Computed values

We ran r2SCAN meta-GGA on TiSi3C4 in P-4m2 and found that its direction-averaged hole mass mh (harmonic mean) is 0.639 m_0.
When Ag2ScInBr6 in #146 is calculated with optPBE-vdW, the direction-averaged hole mass mh (harmonic mean) is 1.293 m_0.
We ran BLYP+D3(BJ) on CdIn2S2Se2 in #5 and found that its direction-averaged hole mass mh (harmonic mean) is 0.261 m_0.
When La2PbSnO6 in #148 is calculated with TM, the direction-averaged hole mass mh (harmonic mean) is 1.761 m_0.
When Ba2BN2I in #166 is calculated with DFT-LDA (remark: doubtful), the direction-averaged hole mass mh (harmonic mean) is 1.652 m_0.
We ran r2SCAN meta-GGA on Tl2BaCd2O4 in #12 and found that its direction-averaged hole mass mh (harmonic mean) is 0.961 m_0.
We ran DFT (PBEsol) on ordered Y2S2Te0.5Se0.5 in #12 and found that its direction-averaged hole mass mh (harmonic mean) is 0.642 m_0, its polycrystalline shear modulus in the Voigt-Reuss-Hill approximation is 24.61 GPa, its Hill-averaged Young's modulus is 63.73 GPa, its max. Γ phonon freq. (computed cell) is 318.6 cm-1, its E_mix (ref. Y2S2Se and Y2S2Te, both Immm) is 10.96 meV per atom and its Poisson's ratio (Voigt–Reuss–Hill average) is 0.295.
We ran r2SCAN meta-GGA on Sr2CdO2Br2 in #12 (remark: doubtful: two programs disagree under PBEsol) and found that its direction-averaged hole mass mh (harmonic mean) is 2.151 m_0.
When SbAs3O4F4 in #1 is calculated with WC, the direction-averaged hole mass mh (harmonic mean) is 1.718 m_0.
We ran WC on Rb3OBr in Pm-3m and found that its direction-averaged hole mass mh (harmonic mean) is 0.920 m_0.
We ran r2SCAN meta-GGA on SnPtO4 in #10 and found that its direction-averaged hole mass mh (harmonic mean) is 1.626 m_0, its polycrystalline shear modulus in the Voigt-Reuss-Hill approximation is 91.73 GPa, its Hill-averaged Young's modulus is 240.1 GPa, its Poisson's ratio (Voigt–Reuss–Hill average) is 0.309 and its longitudinal wave velocity of the polycrystalline aggregate is 6.054 km/s.
We ran DFT-LDA on ordered BiClI1.5Br0.5 in #1 and found that its direction-averaged hole mass mh (harmonic mean) is 0.789 m_0.